Calculated properties

## α-cristobalite SiO2(101) with 4.9 single silanols per nm², band of the C-C stretch of CH3 bonded to C (mixed with the rock of CH3 bonded to C; skeletal bend at C bonded to three C and N; the highest in wavenumber of 3 such; 4 modes per cell) at the reacting site after the step O-H* + Mo(NtBu)2(NMe2)2 → O-Mo(NtBu)2(NMe2)* + HNMe2, 1.6 nm² cell
r²SCAN+rVV10 results
remark: such values missed their lab check in r2SCAN+rVV10; the product may have lower forms
harmonic wavenumber (intensity-weighted mean): 1231 cm-1
harmonic wavenumber with D in place of H: 1196 cm-1